Simulation summary

According to PET-OMat-S+D3(BJ) (machine-learned potential), rock salt BaO [Fm-3m] has a longitudinal speed of sound in a polycrystal of 4.713 km/s, a transverse speed of sound in a polycrystal of 2.562 km/s and an elastic Debye temperature of 305.6 K. In the lab, it shows a longitudinal speed of sound of 4.528 km/s (rock salt, 296 K, adiabatic, Hill average of single-crystal constants, ultrasonic pulse), a transverse speed of sound of 2.476 km/s (rock salt, 296 K, adiabatic, Hill average of single-crystal constants, ultrasonic pulse) and a Debye temperature of 296.4 K (rock salt, 280 K, from elastic constants, Hill average of single-crystal constants).

At the MACE-MPA-0+D3(BJ) (machine-learned potential) level, cubic ordered Cd₀.₅Zn₀.₅In₂O₄ [F-43m] shows a longitudinal speed of sound in a polycrystal of 5.498 km/s, a transverse speed of sound in a polycrystal of 2.697 km/s and an elastic Debye temperature of 377.9 K.

According to MACE-MPA-0+D3(BJ) (machine-learned potential), cubic Ta₂Ba₂O₇ [Fd-3m] has a longitudinal speed of sound in a polycrystal of 5.755 km/s, a transverse speed of sound in a polycrystal of 3.213 km/s and an elastic Debye temperature of 430.4 K.

According to rSCAN, B1 PbSe has a longitudinal speed of sound in a polycrystal of 3.361 km/s, a transverse speed of sound in a polycrystal of 1.919 km/s and an elastic Debye temperature of 205.6 K. Experimentally, it has a longitudinal speed of sound of 3200 m/s (300 K, ultrasonic pulse-echo), a transverse speed of sound of 1760 m/s (NaCl type) and a Debye temperature of 138 K (200 K, calorimetric).